Simulation summary

Task: estimate the r2SCAN+rVV10 with HSE06 band edges result for Immm RbO(001) on Pnma CaZrO3(010), fit 2.
Answer: ΔE_v (film relative to the substrate) 4.77 eV and ΔE_c (film relative to the substrate) 2.63 eV